DFT results

| crystal | space group | theory | shear elastic modulus [GPa] | elastic modulus (E) [GPa] |
|---|---|---|---|---|
| tetragonal PdPtSe2 | P4_2/m, no. 84 | r²SCAN+rVV10 | 31 | 86 |